[r2SCAN] Ba3In6Al6Si6O32F2 (space group No. 2): atomic volume = 13.9 Å^3/atom
[BEEF-vdW] Ca20Si8O33(CO3)3 (space group No. 1), O interstitial: binding energy Eb of one inserted O atom = 0.53 eV, relaxation volume of one O interstitial = -7.0 Å3, change in total magnetic moment of the cell on adding one O atom = 0.00 μ_B
[r²SCAN+U] CuMg4O5(5 1 0) surface (space group No. 58): valence band maximum below the vacuum level = 4.79 eV
[r2SCAN] CsScRu(CN)6 (space group No. 216): atomic volume = 20.4 Å^3/atom
[r²SCAN+rVV10] Ti2Ru4SnGe(1 0 3) surface (space group No. 141): surface energy = 2.79 J m-2
[r²SCAN+rVV10] ScZr3C3 (space group No. 12): bulk modulus B0 = 159 GPa
[PBEsol] ZrTiSi (space group No. 139): enthalpy of formation = -0.83 eV atom⁻¹
[r2SCAN] NaSr7Ge8O24 (space group Pm-3m), (100) surface: surface energy = 1.19 J m-2
[r²SCAN+rVV10] Bi8As8O23 (space group P1), neutral Bi vacancy, Bi-rich: formation energy = 1.88 eV
[r2SCAN] Ca4Cu3Ga (space group No. 6): bulk modulus B0 = 39 GPa
[r²SCAN+rVV10] Ba13Hg2Te13 (space group No. 139): atomic volume = 41.9 Å^3/atom
[DD-RSH-CAM with spin-orbit coupling] Si2As2H7 (space group P21/c): computed Eg = 5.11 eV